Computed values

antipolar Pbca phase of Hf0.5Zr0.5O2 with Y and P substituted on 9.38% and 9.38% of the cation sites, respectively, fully relaxed, single Hf13Zr13Y3P3O64 SQS by LDA (remark: not checked against measurements; a more distorted form of the stress-free monoclinic phase is lower) → relative energy with respect to the monoclinic phase 53.6 meV per formula unit
Si-doped tetragonal ZrO2 (P42/nmc) with 12.5% of the cation sites substituted, fully relaxed, single Zr28Si4O64 SQS by HSE06 on r²SCAN+rVV10 geometries (remark: the same calculation in r2SCAN+rVV10 missed its lab check; the monoclinic phase is strongly distorted; a more distorted form of the stress-free monoclinic phase is lower; the tetragonal cell is distorted, and is tetragonal only on average) → relative energy with respect to the monoclinic phase -49.2 meV per formula unit
Ge-doped antipolar orthorhombic Pbca HfO2 with 25% of the cation sites occupied by Ge, fully relaxed, single Hf24Ge8O64 SQS by r²SCAN+rVV10 (remark: not checked against measurements; the monoclinic phase is strongly distorted) → relative energy with respect to the monoclinic phase 126.6 meV per formula unit
antipolar orthorhombic (Pbca) HfO2 with Si on 12.5% of the cation sites, with the dopants clustered on neighbouring sites, stress-free, Hf28Si4O64 cell by PBEsol (remark: not checked against measurements; the monoclinic phase is strongly distorted) → relative energy with respect to the monoclinic phase 97.0 meV per formula unit
Si-doped antipolar orthorhombic Pbca ZrO2 with 18.8% of the cation sites occupied by Si, fully relaxed, single Zr26Si6O64 SQS by HSE06 on r²SCAN+rVV10 geometries (remark: not checked against measurements; the monoclinic phase is strongly distorted; a more distorted form of the stress-free monoclinic phase is lower) → relative energy with respect to the monoclinic phase 156.1 meV per formula unit
Ti-doped tetragonal ZrO2 (P42/nmc) with 37.5% of the cation sites substituted, fully relaxed, single Zr20Ti12O64 SQS by LDA (remark: the same calculation in r2SCAN+rVV10 missed its lab check; the tetragonal cell is distorted, and is tetragonal only on average) → relative energy with respect to the monoclinic phase 52.5 meV per formula unit
Ge-doped antipolar orthorhombic Pbca HfO2 with 18.8% of the cation sites occupied by Ge, fully relaxed, single Hf26Ge6O64 SQS by LDA (remark: not checked against measurements; the monoclinic phase is strongly distorted) → relative energy with respect to the monoclinic phase 96.5 meV per formula unit
tetragonal ZrO2:Ga,Nb (P42/nmc, 12.5% Ga and 12.5% Nb relative to all cations), fully relaxed, single Zr24Ga4Nb4O64 SQS by LDA (remark: the same calculation in r2SCAN+rVV10 missed its lab check; the tetragonal cell is distorted, and is tetragonal only on average) → relative energy with respect to the monoclinic phase 15.0 meV per formula unit
antipolar orthorhombic (Pbca) ZrO2 with La on 12.5% of the cation sites and compensating vacancies on 3.12% of the O sites, with the dopants filling adjacent cation planes in turn, normal to the polar phase's c axis, relaxed lattice, Zr28La4O62 simulation cell by r²SCAN (remark: not checked against measurements; the antipolar phase is strongly distorted) → relative energy with respect to the monoclinic phase -21.0 meV per formula unit
Sn-doped antipolar orthorhombic Pbca ZrO2 with 37.5% of the cation sites occupied by Sn, fully relaxed, single Zr20Sn12O64 SQS by PBEsol (remark: not checked against measurements; the monoclinic phase is strongly distorted) → relative energy with respect to the monoclinic phase 51.1 meV per formula unit
Si-doped tetragonal Hf0.5Zr0.5O2 (P42/nmc) with 18.8% of the cation sites substituted, fully relaxed, single Hf13Zr13Si6O64 SQS by r²SCAN+rVV10 (remark: this method missed its lab check; the monoclinic phase is strongly distorted; the tetragonal cell is distorted, and is tetragonal only on average) → relative energy with respect to the monoclinic phase -45.1 meV per formula unit
C-doped antipolar orthorhombic Pbca HfO2 with 12.5% of the cation sites occupied by C, fully relaxed, single Hf28C4O64 SQS by LDA (remark: not checked against measurements) → relative energy with respect to the monoclinic phase 70.6 meV per formula unit
Sn-doped tetragonal HfO2 (P42/nmc) with 37.5% of the cation sites substituted, fully relaxed, single Hf20Sn12O64 SQS by PBEsol (remark: the same calculation in r2SCAN+rVV10 missed its lab check; the monoclinic phase is strongly distorted; the tetragonal cell is distorted, and is tetragonal only on average) → relative energy with respect to the monoclinic phase 66.2 meV per formula unit
antipolar orthorhombic (Pbca) HfO2 with Si on 12.5% of the cation sites, stress-free, one quasi-random Hf28Si4O64 cell by PBEsol (remark: not checked against measurements; the monoclinic phase is strongly distorted) → relative energy with respect to the monoclinic phase 119.1 meV per formula unit
Li:ZrO2 in the antipolar Pbca phase, 6.25 cation% Li, with compensating V_O on 4.69% of O sites, fully relaxed, single Zr30Li2O61 SQS by r²SCAN (remark: not checked against measurements) → relative energy with respect to the monoclinic phase 44.0 meV per formula unit
Sn-doped tetragonal Hf0.5Zr0.5O2 (P42/nmc) with 37.5% of the cation sites substituted, fully relaxed, single Sn12Hf10Zr10O64 SQS by PBEsol (remark: the same calculation in r2SCAN+rVV10 missed its lab check; the monoclinic phase is strongly distorted) → relative energy with respect to the monoclinic phase 56.8 meV per formula unit
Ge-doped antipolar orthorhombic Pbca ZrO2 with 12.5% of the cation sites occupied by Ge, fully relaxed, single Zr28Ge4O64 SQS by r²SCAN (remark: not checked against measurements; the monoclinic phase is strongly distorted) → relative energy with respect to the monoclinic phase 82.6 meV per formula unit
Ge-doped antipolar orthorhombic Pbca ZrO2 with 18.8% of the cation sites occupied by Ge, fully relaxed, single Zr26Ge6O64 SQS by r²SCAN+rVV10 (remark: not checked against measurements; the monoclinic phase is strongly distorted) → relative energy with respect to the monoclinic phase 86.1 meV per formula unit
non-polar orthorhombic (Pbcn) HfO2 with Ti on 37.5% of the cation sites, stress-free, one quasi-random Hf20Ti12O64 cell by LDA (remark: not checked against measurements) → relative energy with respect to the monoclinic phase 96.1 meV per formula unit
tetragonal (P42/nmc) Hf0.5Zr0.5O2 with P on 12.5% of the cation sites and compensating vacancies on 3.12% of the cation sites, stress-free, one quasi-random Zr14Hf13P4O64 cell by r²SCAN (remark: the same calculation in r2SCAN+rVV10 missed its lab check; the tetragonal cell is distorted, and is tetragonal only on average) → relative energy with respect to the monoclinic phase -56.7 meV per formula unit
antipolar orthorhombic (Pbca) ZrO2 with Si on 12.5% of the cation sites, with the dopants filling adjacent cation planes in turn, normal to the polar phase's c axis, relaxed lattice, Zr28Si4O64 simulation cell by r²SCAN+rVV10 (remark: not checked against measurements; the monoclinic phase is strongly distorted) → relative energy with respect to the monoclinic phase 65.8 meV per formula unit
Nd:ZrO2 in the antipolar Pbca phase, 18.8 cation% Nd, with compensating V_O on 4.69% of O sites, fully relaxed, single Zr26Nd6O61 SQS by r²SCAN+rVV10 (remark: not checked against measurements) → relative energy with respect to the monoclinic phase -14.1 meV per formula unit
antipolar orthorhombic (Pbca) Hf0.5Zr0.5O2 with Ge on 25% of the cation sites, stress-free, one quasi-random Hf12Zr12Ge8O64 cell by HSE06 on r²SCAN+rVV10 geometries (remark: not checked against measurements; the monoclinic phase is strongly distorted) → relative energy with respect to the monoclinic phase 150.0 meV per formula unit
titanium-doped o-Hf0.5Zr0.5O2 (Pbcn), dopant content 37.5% of cation sites, fully relaxed, single Ti12Hf10Zr10O64 SQS by HSE06 on r²SCAN+rVV10 geometries (remark: not checked against measurements) → relative energy with respect to the monoclinic phase -4.3 meV per formula unit
P42/nmc ZrO2 with 12.5 cation% Ge layered plane by plane into adjacent cation planes normal to the polar phase's b-axis, relaxed lattice, Zr28Ge4O64 simulation cell by LDA (remark: the same calculation in r2SCAN+rVV10 missed its lab check; the monoclinic phase is strongly distorted) → relative energy with respect to the monoclinic phase -35.2 meV per formula unit